Computed values

Formula & Space group & System & Method & Remark & Result \\
\hline
Ag3Cu3Sn2 & Pmm2 & -1.5% (001) biaxial strain, out-of-plane dimension fixed & MACE-MPA-0 (machine-learned potential) & - & energy relative to the unstrained cell 4.557 meV/atom; mean in-plane stress, positive in tension -2.996 GPa \\
V3Co2NiSi3 & P3m1 & +1.6% [1-100] uniaxial strain, lateral dimensions fixed & MACE-MPA-0 (machine-learned potential) & - & energy relative to the unstrained cell 2.072 meV/atom; uniaxial stress, positive in tension 2.993 GPa \\
strontium titanium oxide (SrTiO3) & Amm2 & +3% strain applied along the [001] axis & LDA & doubtful & energy relative to the unstrained cell 8.386 meV/atom; uniaxial stress, positive in tension 7.230 GPa \\
SnSi6Ge7 & R3m & +2% strain applied along the [0001] axis & GFN1-xTB (tight binding) & - & energy relative to the unstrained cell 3.278 meV/atom; uniaxial stress, positive in tension 2.183 GPa \\
MnCoNi6 & P4/mmm & -1.5% strain applied along the [001] axis & MEAM (force field) & - & energy relative to the unstrained cell 1.111 meV/atom; uniaxial stress, positive in tension -2.104 GPa \\
FeCoC2O6 & R-3 & (0001) biaxial strain, ε = -0.8% & SevenNet-l3i5 (machine-learned potential) & - & energy relative to the unstrained cell 0.893 meV/atom; mean in-plane stress, positive in tension -1.815 GPa \\
zinc metasilicate (ZnSiO3) & R32 & (0001) biaxial strain, ε = +2% & PBE & - & energy relative to the unstrained cell 10.37 meV/atom; mean in-plane stress, positive in tension 9.147 GPa \\
RbBe2BO3F2 & R32 & -3.6% biaxial strain in the (0001) plane & PET-OMat-S+D3(BJ) (machine-learned potential) & - & energy relative to the unstrained cell 27.56 meV/atom; mean in-plane stress, positive in tension -9.966 GPa \\
ordered CoNiGe0.5Si1.5 & Pm & -2% strain applied along the [001] axis & GFN1-xTB (tight binding) & - & energy relative to the unstrained cell 1.797 meV/atom; uniaxial stress, positive in tension -2.055 GPa \\
ordered Sn0.5Ge0.5Te & P4/mmm & (001) biaxial strain, ε = +1% & vdW-DF2 & - & energy relative to the unstrained cell 2.219 meV/atom; mean in-plane stress, positive in tension 0.937 GPa \\
AuCu3Sn4 & P2/m & +3% [100] uniaxial strain, lateral dimensions fixed & vdW-DF-cx & - & energy relative to the unstrained cell 8.144 meV/atom; uniaxial stress, positive in tension 4.105 GPa \\
Hf2ZrTiO8 & Cm & +3% uniaxial strain along [001] & PET-OMat-S (machine-learned potential) & - & energy relative to the unstrained cell 9.141 meV/atom; uniaxial stress, positive in tension 6.953 GPa \\
ordered ZnS0.5Se0.5 & P3m1 & +3% (0001) biaxial strain, out-of-plane dimension fixed & PET-OMat-S (machine-learned potential) & - & energy relative to the unstrained cell 16.96 meV/atom; mean in-plane stress, positive in tension 3.841 GPa \\
BaSrTi2O6 & Pm & +2.4% biaxial strain in the (100) plane & MACE-MPA-0 (machine-learned potential) & - & energy relative to the unstrained cell 6.948 meV/atom; mean in-plane stress, positive in tension 3.338 GPa \\
Ga3P2As & P-4m2 & +0.75% uniaxial strain along [100] & GFN1-xTB (tight binding) & - & energy relative to the unstrained cell 0.375 meV/atom; uniaxial stress, positive in tension 0.694 GPa \\
Sc3InO6 & R3 & -3.6% strain applied along the [0001] axis & MACE-MPA-0 (machine-learned potential) & - & energy relative to the unstrained cell 9.650 meV/atom; uniaxial stress, positive in tension -6.796 GPa \\